First-principles data

Crystal  Symmetry  Case  Functional  Work function Φ [eV]
Fe6Si6Y(10-11) surface  No. 191  11.1-Å-thick slab  r²SCAN+rVV10  4.73